Simulation summary

crystal & symmetry & case & functional & remark & result & experimental value \\
\hline
MnHfO$_3$ & #32 & neutral vacant oxygen site (Va$_\text{O}$) & r2SCAN+U & - & total magnetic moment difference (cell with one vacancy minus perfect cell) 0.00 μB & - \\
Sr3AlO4F & I4/mcm & face: (0 0 1) & r2SCAN, with faces that a learned potential relaxed and DFT didn't & - & formation energy of a 5 nm nanoparticle from MLIP-relaxed slabs (no DFT relaxation) -3.231 eV atom⁻¹ & - \\
Gd$_2$Ge$_2$O$_7$ (101) surface & #92 & - & r²SCAN & - & surface energy γ 1.25 J m⁻² & - \\
CsCuSiTe$_2$S & #20 & - & r2SCAN+rVV10 & - & compression modulus 17 GPa & - \\
La$_4$GeN$_3$ (101) surface & #11 & - & r²SCAN & on (101), N next to La, H to La and N & r2SCAN E$_{act}$ for NH$_3$_ads dissociation 0.42 eV; r2SCAN saddle-point energy for NH$_3$ dissociation -0.25 eV & - \\
Ni$_5$B$_4$ & #11 & - & revTPSS & - & atomic volume 8.1 Å³ per atom & - \\
TiNb$_7$N$_{12}$ & #25 & neutral vacant nitrogen site (Va$_\text{N}$) & r²SCAN & - & total magnetic moment difference (cell with one vacancy minus perfect cell) 0.00 μB & - \\
HfNb4Si2Sb & C2/m & - & r²SCAN & - & D$_{calc}$ 8.63 g/cc; formation energy ΔE$_{cp}$ relative to the most competing phases 2 meV atom⁻¹; atomisation energy per atom 6.16 eV atom⁻¹; electronic density of states at the Fermi level N(E$_F$) 0.47 per eV per atom & - \\
HgTe2O5 & Pbcn & - & HSE06 & - & computed smallest direct gap 3.13 eV & - \\
palmierite-type Sr$_3$V$_2$O$_8$ & - & - & r²SCAN & - & net spin moment 0.00 Bohr magnetons per atom & - \\
NaTi$_2$N$_3$ & #36 & - & r²SCAN & - & net spin moment 0.00 Bohr magnetons per atom & - \\
LiTmHfSe$_4$ & #91 & - & r2SCAN+rVV10 & - & shear modulus G 21 GPa; tensile modulus 56 GPa & - \\
GeSiTe & #63 & - & r2SCAN+D4 & - & shear modulus G 21 GPa; tensile modulus 53 GPa & - \\
Ti$_2$Ru$_4$SnSi & #123 & - & r²SCAN & - & shear modulus G 135 GPa; tensile modulus 343 GPa & - \\
ScGe$_2$VSe$_6$ (111) surface & #22 & - & r2SCAN+rVV10 & - & surface energy γ 0.34 J m⁻² & - \\
Y$_5$TaWO$_{12}$ & #5 & - & G0W0 from r2SCAN (with r2SCAN's spin-orbit coupling added) & - & computed minimum direct band gap (G0W0+SOC) 2.99 eV; computed energy difference between the lowest direct and fundamental quasiparticle gaps (G₀W₀ including spin–orbit coupling) 0.18 eV & - \\
Al$_{23}$VTe$_{13}$S$_{23}$ & #1 & - & r²SCAN & - & ΔH$_f$ -0.99 eV atom⁻¹ & - \\
Pt$_2$Ga$_3$Ge (111) surface & #224 & - & r²SCAN & - & work function 4.43 eV & - \\
NiPt & P63/mmc & - & r²SCAN & - & net spin moment 0.57 Bohr magnetons per atom & NiPt (disordered, Fm-3m): saturation moment per atom 0.25 μB (disordered, vibrating sample magnetometer) \\
ordered Sn$_{0.1}$Si$_{0.9}$ & #12 & - & r²SCAN & - & shear modulus G 62 GPa; tensile modulus 150 GPa & - \\
W$_2$AlGeSi$_2$ & #39 & - & r²SCAN & - & shear modulus G 155 GPa; tensile modulus 371 GPa & - \\
CaCd$_{11}$Zn$_{11}$BeO$_{24}$ & #1 & - & B3LYP & - & computed E$_g$ 2.11 eV & - \\
ThP2O7 & P-1 & - & r²SCAN & - & compression modulus 32 GPa & - \\
Y$_5$Nb$_2$O$_{12}$ & #12 & - & r²SCAN & - & atomic volume 13.4 Å³ per atom & - \\